First-principles data

r2SCAN meta-GGA run on Rh₃Ir₂ (P1̄, No. 2), neutral Rh vacancy (site 3 of 3), supercell size: 30 atoms finished: density of states within about 0.4 eV of the Fermi level = 1.116 states/eV per atom
rVV10 run on Ti4P5 (I4/m) finished: density of states within about 0.4 eV of the Fermi level = 0.462 states/eV per atom
AM05 run on InMgLi₂ (Fm3̄m, No. 225), Ni-for-Li substitution, 1 out of 16 finished: density of states within about 0.4 eV of the Fermi level = 0.314 states/eV per atom
r2SCAN meta-GGA run on Pd₂Pt₅Y (Pbam, No. 55), Li-for-Pd substitution, 1 out of 8 finished: density of states within about 0.4 eV of the Fermi level = 0.887 states/eV per atom
DFT (PBEsol) run on AuTaHf₂ (P4/mmm, No. 123), neutral Ta vacancy, supercell size: 32 atoms (remark: doubtful: it relaxed to a cell whose proportions differ from the given one's by over 8%) finished: density of states within about 0.4 eV of the Fermi level = 0.964 states/eV per atom
optB88-vdW run on In2Au2Sn3 (I4mm), Hg substituting for In (12-fold site), 1 in 10 finished: density of states within about 0.4 eV of the Fermi level = 0.406 states/eV per atom
HSE06 hybrid DFT run on MoTi₇CN₃ (Cm, No. 8), neutral Mo interstitial, supercell size: 36 atoms finished: density of states within about 0.4 eV of the Fermi level = 0.339 states/eV per atom
r2SCAN meta-GGA run on Y₆Se₂S₃ (P1̄, No. 2), neutral Y vacancy (next to 3 S and 3 Se), supercell size: 33 atoms finished: density of states within about 0.4 eV of the Fermi level = 0.571 states/eV per atom
SOGGA run on Ru₂ZrBa₃O₉ (P6₃/mmc, No. 194) finished: density of states within about 0.4 eV of the Fermi level = 0.481 states/eV per atom
r²SCAN+D3(BJ) run on W₂Nb₂S₇Te (P3m1, No. 156), Ta-for-W substitution (site 2 of 2), 1 out of 6 finished: density of states within about 0.4 eV of the Fermi level = 0.491 states/eV per atom
HSE03 run on Rh₃La₂MgGe₄ (P4̄m2, No. 115) finished: density of states within about 0.4 eV of the Fermi level = 0.516 states/eV per atom
r2SCAN meta-GGA run on CaPt3B (P-6m2), Ga substituting for B, 1 in 6 finished: density of states within about 0.4 eV of the Fermi level = 0.238 states/eV per atom
r2SCAN meta-GGA run on In₃YN₄ (Pm3̄m, No. 221), neutral Y vacancy, supercell size: 32 atoms finished: density of states within about 0.4 eV of the Fermi level = 0.560 states/eV per atom
r²SCAN+rVV10 run on γ-Ti3O5 (C2/c), F substituting for O (site 1 of 3), 1 in 20 (remark: doubtful: the average over energy may be far from the value at the Fermi level itself, and can even change the other way) finished: density of states within about 0.4 eV of the Fermi level = 0.665 states/eV per atom
HSE06 hybrid DFT run on Co2AuTe4 (I41/amd), Se substituting for Te, 1 in 16 finished: density of states within about 0.4 eV of the Fermi level = 0.257 states/eV per atom
DFT-LDA run on Bi₃Se₃O (P6₃/m, No. 176), neutral Bi on the Se site, supercell size: 28 atoms (remark: doubtful) finished: density of states within about 0.4 eV of the Fermi level = 0.280 states/eV per atom
r2SCAN meta-GGA run on Cu₄RhMg₅ (P4/mmm, No. 123), Ag-for-Mg substitution (site 2 of 3), 1 out of 20 finished: density of states within about 0.4 eV of the Fermi level = 0.291 states/eV per atom
MGGAC run on Cu₁₀HfY (Pmmm, No. 47), neutral Hf on the Cu site (site 3 of 5), supercell size: 24 atoms finished: density of states within about 0.4 eV of the Fermi level = 0.536 states/eV per atom
DFT (PBEsol) run on Ag₂PtSr₅ (C2/c, No. 15), Cd-for-Ag substitution, 12.5% Cd substitution finished: density of states within about 0.4 eV of the Fermi level = 0.603 states/eV per atom
N12 run on Pd₇ScP₂ (I4/mmm, No. 139) finished: density of states within about 0.4 eV of the Fermi level = 0.389 states/eV per atom
DFT-LDA run on Y2Cu4GaAl3 (C222), Ge substituting for Al (4-fold site), 1 in 9 finished: density of states within about 0.4 eV of the Fermi level = 0.473 states/eV per atom
vdW-DF3-opt1 run on AlIr₅Mg₂B₂ (P4/mbm, No. 127), neutral Ir vacancy (14-fold site), supercell size: 40 atoms finished: density of states within about 0.4 eV of the Fermi level = 0.278 states/eV per atom
DFT-LDA run on NaCl-type hafnium(IV) carbide finished: density of states within about 0.4 eV of the Fermi level = 0.149 states/eV per atom
vdW-DF-cx run on Ni₄CoFe₂ (I4/mmm, No. 139) finished: density of states within about 0.4 eV of the Fermi level = 1.371 states/eV per atom, spin polarisation near the Fermi level = -35.21 %, largest spin moment on one atom = 2.391 μB
r2SCAN meta-GGA run on ZnPd₈Mg₂ (Cmmm, No. 65), Cd-for-Mg substitution, 1 out of 6 finished: density of states within about 0.4 eV of the Fermi level = 0.697 states/eV per atom
MS0 run on Sr3Al2Si2 (C2/m), Sn substituting for Al, 1 in 10 finished: density of states within about 0.4 eV of the Fermi level = 0.290 states/eV per atom
DFT (PBEsol) run on FeRu₃La₂ (R3̄m, No. 166) finished: density of states within about 0.4 eV of the Fermi level = 1.169 states/eV per atom, spin polarisation near the Fermi level = -19.35 %, largest spin moment on one atom = 2.376 μB
r2SCAN meta-GGA run on Cu3AsS4 (I-42m), Sn substituting for Cu (site 1 of 2), 1 in 12 finished: density of states within about 0.4 eV of the Fermi level = 0.380 states/eV per atom
HSE06 hybrid DFT run on Fe₁₀ZrSi₂ (C2/m, No. 12) finished: density of states within about 0.4 eV of the Fermi level = 0.391 states/eV per atom, spin polarisation near the Fermi level = -23.37 %, largest spin moment on one atom = 3.122 μB
r2SCAN meta-GGA run on ZrPd7As2 (Fmmm) finished: density of states within about 0.4 eV of the Fermi level = 0.409 states/eV per atom
mBEEF run on Ca2NiAuN (P4/mmm) finished: density of states within about 0.4 eV of the Fermi level = 0.464 states/eV per atom
rev-vdW-DF2 run on La2Ir3CuP4 (P-4m2), neutral B interstitial, 30-atom cell finished: density of states within about 0.4 eV of the Fermi level = 0.350 states/eV per atom